First-principles data

compound, system, method, shortest N–Ir bond length between adsorbate and surface [angstrom], d_max(N-H) within the adsorbate [angstrom], intramolecular N–N bond length of the adsorbed species [angstrom]
N2H4 adsorbed on F-precovered Ir(111) with 11.6 F atoms per nm², surface cell area 1.03 nm², rev-vdW-DF2, 2.11, 1.04, 1.48